Crystal  Space group  Functional  Result  lab value
BaMn2Bi2  P-3m1, No. 164  r²SCAN  theoretical density 6.85 g/cc; energy above the convex hull of competing phases 49 meV/atom; cohesive energy Ec 3.11 eV/atom  -
Y5GaAl2Si7  I4_1, No. 80  r²SCAN  theoretical density 4.29 g/cc; energy above the convex hull of competing phases 44 meV/atom; cohesive energy Ec 4.85 eV/atom; DOS at EF 0.38 per eV per atom  -
BaAu2Sn2  P4/nmm  r²SCAN  theoretical density 9.70 g/cc; energy above the convex hull of competing phases -37 meV/atom; cohesive energy Ec 3.72 eV/atom; DOS at EF 0.43 per eV per atom  -
TlPbOF  Pmn2_1, No. 31  r2SCAN+rVV10  theoretical density 8.74 g/cc; cohesive energy Ec 3.85 eV/atom  -
Ta2SiNS4  P-3m1, No. 164  r2SCAN+rVV10  theoretical density 6.57 g/cc; energy above the convex hull of competing phases 227 meV/atom; cohesive energy Ec 5.82 eV/atom; DOS at EF 0.18 per eV per atom  -
WAlGe  P3_212, No. 153  r²SCAN  theoretical density 10.53 g/cc; energy above the convex hull of competing phases 18 meV/atom; cohesive energy Ec 5.22 eV/atom; DOS at EF 0.58 per eV per atom  -
BaPb3S4  Pm-3m, No. 221  r2SCAN+rVV10  theoretical density 6.61 g/cc; energy above the convex hull of competing phases 17 meV/atom; cohesive energy Ec 4.06 eV/atom  -
NbOI2Cl  C2, No. 5  optB86b-vdW  theoretical density 4.61 g/cc; energy above the convex hull of competing phases 1 meV/atom  -
CsTiOF3  P-62m, No. 189  r2SCAN+rVV10  theoretical density 4.25 g/cc; energy above the convex hull of competing phases 76 meV/atom; cohesive energy Ec 5.34 eV/atom  -
LiAlP2S6  P-31c, No. 163  r2SCAN+rVV10  theoretical density 2.44 g/cc; energy above the convex hull of competing phases -25 meV/atom; cohesive energy Ec 3.87 eV/atom  -
Ba2LaN2Cl  P-3m1, No. 164  r2SCAN+rVV10  theoretical density 5.58 g/cc; energy above the convex hull of competing phases 33 meV/atom; cohesive energy Ec 4.87 eV/atom  -
RaPt2O4  P-1, No. 2  r²SCAN  theoretical density 10.67 g/cc; energy above the convex hull of competing phases -26 meV/atom; cohesive energy Ec 4.82 eV/atom; DOS at EF 0.36 per eV per atom  -
LiMgF3  P-1, No. 2  r²SCAN  theoretical density 2.95 g/cc; cohesive energy Ec 4.72 eV/atom  -
CsSnSe3  P-1, No. 2  r2SCAN+rVV10  theoretical density 4.80 g/cc; energy above the convex hull of competing phases -15 meV/atom; cohesive energy Ec 3.29 eV/atom  density 4.762 g/cm³ (triclinic, single crystal, X-ray density)
SrAuN  Pnma, No. 62  r2SCAN+rVV10  theoretical density 9.01 g/cc; energy above the convex hull of competing phases 235 meV/atom; cohesive energy Ec 4.01 eV/atom  -
RbCaRhH6  F-43m  r²SCAN  theoretical density 3.13 g/cc; energy above the convex hull of competing phases 196 meV/atom; cohesive energy Ec 2.80 eV/atom  -
Li3Ga4  R3m, No. 160  r²SCAN  theoretical density 4.45 g/cc; cohesive energy Ec 2.65 eV/atom; DOS at EF 0.22 per eV per atom  -
Ba2Bi2O5  P2_1/c, No. 14  r²SCAN  theoretical density 7.56 g/cc; energy above the convex hull of competing phases -21 meV/atom; cohesive energy Ec 4.63 eV/atom  -
LaAg4In  F-43m, No. 216  PBE  theoretical density 8.73 g/cc; energy above the convex hull of competing phases -25 meV/atom; cohesive energy Ec 3.05 eV/atom  -
AgIn2Te3I  Cm, No. 8  r²SCAN  theoretical density 5.36 g/cc; energy above the convex hull of competing phases 17 meV/atom; cohesive energy Ec 2.69 eV/atom  -
TlH2PO4  Pca21  r2SCAN+rVV10  theoretical density 4.93 g/cc; energy above the convex hull of competing phases -13 meV/atom; cohesive energy Ec 4.43 eV/atom  TlH2PO4 (phase not stated): density 4.726 g/cm³ (monoclinic)
BaCu4As2  R-3m, No. 166  r²SCAN  theoretical density 7.18 g/cc; energy above the convex hull of competing phases 47 meV/atom; cohesive energy Ec 3.73 eV/atom; DOS at EF 0.22 per eV per atom  -
Li4BaCd  P4/nmm, No. 129  r2SCAN+rVV10  theoretical density 2.89 g/cc; cohesive energy Ec 1.74 eV/atom  -
Th2SnO2  I4/mmm  PBEsol  theoretical density 10.13 g/cc; DOS at EF 0.16 per eV per atom  -